Computed values

With r²SCAN, we obtain for the (010) facet of RhRu$_{5}$ (Cm, monoclinic) (5.4 Å thick) a γ$_{surf}$ of 3.44 J m-2.
With SevenNet-0+D3(BJ) (machine-learned potential), we obtain for the (010) facet of CoAuK$_{2}$O$_{4}$ (Amm2, orthorhombic) (11.1 Å thick) a γ$_{surf}$ of 0.35 J m-2.
Calculations on monoclinic CsRbSb2S4 (100) (#5) (7.9 Å thick film) with PBEsol yield a γ$_{surf}$ of 0.13 J m-2.
Calculations on the (10-11) facet of PdPt$_{2}$Ge$_{4}$ (R-3m, rhombohedral) (10.2 Å thick) with HISS (remark: doubtful: it includes the strain energy of another functional's geometry) yield a γ$_{surf}$ of 0.83 J m-2.
Calculations on the (101) surface of Zr4AuAs (P4/mcc) (6.3 Å film) with SevenNet-0 (machine-learned potential) yield a γ$_{surf}$ of 1.28 J m-2.
Calculations on the (110) facet of Zn$_{5}$Ag$_{4}$Hf (P4/mmm, tetragonal) (8.7 Å thick) with PET-MAD-S 1.6 (machine-learned potential) yield a γ$_{surf}$ of 1.18 J m-2.
With PET-MAD-S 1.6 (machine-learned potential), we obtain for the (11-20) facet of AlZnCu$_{2}$Sc$_{4}$ (R-3m, rhombohedral) (7.0 Å thick) a γ$_{surf}$ of 1.45 J m-2.
Calculations on the (110) surface of CrFeSb4 (P2/m) (8.3 Å film) with r²SCAN yield a γ$_{surf}$ of 0.60 J m-2.
Calculations on the (110) surface of Co3Cu (P4/mmm) (8.7 Å film) with PBEsol yield a γ$_{surf}$ of 2.59 J m-2.
Calculations on the (001) facet of Sn$_{6}$Ni$_{4}$Ca (I-42m, tetragonal) (9.4 Å thick) with HSE06 (remark: doubtful: it includes the strain energy of another functional's geometry) yield a γ$_{surf}$ of 0.59 J m-2.
With PET-MAD-S 1.6 (machine-learned potential), we obtain for the (100) facet of GaAu$_{2}$La$_{2}$ (P4/mbm, tetragonal) (15.7 Å thick) a γ$_{surf}$ of 1.04 J m-2.
Calculations on the (10-10) facet of Al$_{6}$IrSi$_{2}$ (P-62m, hexagonal) (5.8 Å thick) with LDA (remark: doubtful: it includes the strain energy of another functional's geometry) yield a γ$_{surf}$ of 1.11 J m-2.
Calculations on the (11-20) facet of Hf$_{2}$AsP (R3m, rhombohedral) (5.5 Å thick) with r²SCAN+SOC (remark: doubtful: it includes the strain energy of another functional's geometry) yield a γ$_{surf}$ of 1.77 J m-2.
Calculations on the (11-20) facet of TiWSi$_{2}$C$_{4}$ (P3m1, trigonal) (7.9 Å thick) with PET-MAD-S 1.6 (machine-learned potential) yield a γ$_{surf}$ of 2.20 J m-2.
With PET-OMAD-S (machine-learned potential), we obtain for the (100) facet of InSbTe$_{4}$ (C2/m, monoclinic) (11.1 Å thick) a γ$_{surf}$ of 0.20 J m-2.
With r²SCAN+rVV10, we obtain for the (100) facet of AlSc$_{2}$Si$_{2}$ (P4/mbm, tetragonal) (13.1 Å thick) (remark: doubtful: it includes the strain energy of another functional's geometry) a γ$_{surf}$ of 1.71 J m-2.
Calculations on the (0001) surface of Ru3Ir (P63/mmc) (8.6 Å film) with PET-OMat-S (machine-learned potential) yield a γ$_{surf}$ of 2.59 J m-2.
With PBEsol, we obtain for the (001) facet of AuSrP (P2$_{1}$3, cubic) (6.5 Å thick) a γ$_{surf}$ of 0.80 J m-2.
Calculations on the (010) facet of Al$_{3}$Ga$_{2}$As$_{4}$Sb (Imm2, orthorhombic) (8.2 Å thick) with HSE06 yield a γ$_{surf}$ of 0.69 J m-2.
With PET-MAD-S 1.6 (machine-learned potential), we obtain for the (100) facet of In$_{2}$Ir$_{2}$La (I4/mmm, tetragonal) (4.3 Å thick) a γ$_{surf}$ of 1.12 J m-2.
With PBEsol, we obtain for the (101) surface of CaWO4 (I41/a) (14.2 Å film) a γ$_{surf}$ of 0.62 J m-2.
Calculations on the (11-20) surface of Hf6NO (R-3) (11.0 Å film) with SevenNet-l3i5 (machine-learned potential) yield a γ$_{surf}$ of 1.33 J m-2.
Calculations on the (110) facet of NiPt$_{2}$Mg$_{8}$ (C2/m, monoclinic) (12.8 Å thick) with PBEsol yield a γ$_{surf}$ of 1.08 J m-2.
Calculations on the (101) facet of Ru$_{3}$TaGe$_{2}$ (P4/mmm, tetragonal) (11.4 Å thick) with OFR2 (remark: doubtful: it includes the strain energy of another functional's geometry) yield a γ$_{surf}$ of 1.99 J m-2.
With PET-OMat-S (machine-learned potential), we obtain for the (100) facet of Pt$_{6}$IrFe (I4/mmm, tetragonal) (3.9 Å thick) a γ$_{surf}$ of 2.06 J m-2.
With r²SCAN+SOC, we obtain for the (001) facet of scheelite YLiF$_{4}$ (8.0 Å thick) a γ$_{surf}$ of 0.83 J m-2.
With HSE12s, we obtain for the (001) facet of Zn$_{4}$Ag (C2/m, monoclinic) (11.0 Å thick) (remark: doubtful: it includes the strain energy of another functional's geometry) a γ$_{surf}$ of 0.89 J m-2.
Calculations on the (110) surface of RuCuGa2 (P4/mmm) (6.6 Å film) with PBEsol yield a γ$_{surf}$ of 1.30 J m-2.
With PBEsol, we obtain for the (10-11) facet of Pt$_{4}$Rh (R-3m, rhombohedral) (4.8 Å thick) a γ$_{surf}$ of 2.20 J m-2.
Calculations on the (010) facet of AlGa$_{4}$AsSb$_{4}$ (Cm, monoclinic) (4.3 Å thick) with r²SCAN yield a γ$_{surf}$ of 0.47 J m-2.
Calculations on the (110) surface of AgCu (P4/mmm) (8.2 Å film) with vdW-DF-C09 (remark: doubtful: it includes the strain energy of another functional's geometry) yield a γ$_{surf}$ of 1.72 J m-2.
With r²SCAN, we obtain for the (110) surface of Mg5HfAg4 (P4/mmm) (6.7 Å film) a γ$_{surf}$ of 1.04 J m-2.